Al2InGa2As5 [Cm], +2.4% equibiaxial strain in (010) by r2SCAN meta-GGA => softest optical mode frequency at q = 0 (negative if unstable) 57.75 cm^-1
Tl2AlGaS4 [I-42m] by SevenNet-l3i5 (machine-learned potential) => enthalpy of formation -0.7 eV atom⁻¹
Ti3Nb3Au2 [R32] by WC => computed E_g 0.0 eV
Sr2SeI2 [P-3m1], same cell size and shape as Sr2TeI2 by PET-OMAD-S+D3(BJ) (machine-learned potential) (remark: without LO-TO splitting) => highest optical phonon frequency at Γ 157 cm^-1